Computed values

r2SCAN run on Sr2UVS6 (P-1, triclinic) finished: m(U) = 1.26 μ_B, m(V) = 1.61 μ_B
r2SCAN+U run on Rb2TlNpBr6 (P2_1/c, monoclinic) finished: m(Np) = 3.77 μ_B
r2SCAN+rVV10 run on Cs3Ta2Ni3S8 (C2, monoclinic) finished: m(Ta) = -0.04 μ_B
r2SCAN run on PaCuPO (P4/nmm) finished: m(Pa) = 0.62 μ_B
r2SCAN+U+rVV10 run on CrF3 (C2/m, monoclinic) finished: m(Cr) = 2.42 μ_B; vs experiment: CrF3 (rhombohedral VF3 type, R-3c): ordered moment = 3 μB (for Cr, neutron diffraction)
r2SCAN+U run on TlBe2PuF8 (P-1, triclinic) finished: m(Pu) = 4.41 μ_B
r2SCAN+U run on Gd2NiPtO6 (P21/c) finished: m(Ni) = 1.66 μ_B, m(Pt) = 0.05 μ_B
r2SCAN run on Ni5Pd (Pmmn, orthorhombic) finished: m(Pd) = 0.27 μ_B
r2SCAN+rVV10 run on HgAuUTe3 (Cmcm, orthorhombic) finished: m(Au) = -0.04 μ_B, m(U) = 2.18 μ_B
r2SCAN+U run on Sr2Cu3O4I2 (I4/mmm, tetragonal) finished: m(O) = 0.08 μ_B
r2SCAN+U run on Zn(VO)2(PO4)2 (Fdd2, orthorhombic) finished: m(V) = 0.74 μ_B
r2SCAN run on Co4PdPt4 (I4/mmm, tetragonal) finished: m(Co) = 2.15 μ_B, m(Pd) = 0.22 μ_B, m(Pt) = 0.31 μ_B
r2SCAN+rVV10 run on Rb4ScPu3Se8 (R-3m) finished: m(Pu) = 4.83 μ_B
r2SCAN run on Nb2Cu3Zn (P6_3/mmc, hexagonal) finished: m(Nb) = 0.69 μ_B, m(Cu) = 0.10 μ_B
r2SCAN run on CoPt7 (Fm-3m, cubic) finished: m(Co) = 2.37 μ_B
r2SCAN+U run on MnInVF6 (C2, monoclinic) finished: m(Mn) = 4.26 μ_B, m(V) = 1.54 μ_B
r2SCAN+rVV10 run on K2NaRuCl6 (C2/m, monoclinic) finished: m(Ru) = 0.74 μ_B
r2SCAN run on MoRhPd4 (P2/m, monoclinic) finished: m(Rh) = 0.07 μ_B
r2SCAN run on La2ScPt2 (P4/mbm, tetragonal) finished: m(Sc) = 0.10 μ_B
r2SCAN run on TaNiRhGa (I-4m2) finished: m(Ta) = 0.14 μ_B, m(Ni) = 0.60 μ_B, m(Rh) = 0.21 μ_B, m(Ga) = 0.04 μ_B
r2SCAN run on Ti5B2Sb (I4/mcm, tetragonal) finished: m(B) = -0.04 μ_B
r2SCAN run on ZrVFe4 (F-43m, cubic) finished: m(Zr) = -0.53 μ_B, m(V) = -2.38 μ_B, m(Fe) = 2.48 μ_B
r2SCAN+rVV10 run on Na2Mn2USe6 (C2/m) finished: m(Mn) = 4.12 μ_B, m(U) = 1.58 μ_B
r2SCAN run on LaCoRh2B (P4/mmm, tetragonal) finished: m(La) = -0.07 μ_B, m(Co) = 1.19 μ_B, m(B) = -0.06 μ_B